formula	space group	method	density [g/cm³]	E_compound − E_competing phases [meV/atom]
LuSeF	Pmmn	r2SCAN+D4	6.60	148